Simulation summary

## Ca3YAg4 in P4/mmm, no. 123
DFT-r2SCAN results
volume: 24.8 Å³/atom

## FePt12Cu3 in P4/mmm
DFT-r2SCAN results
volume: 14.5 Å³/atom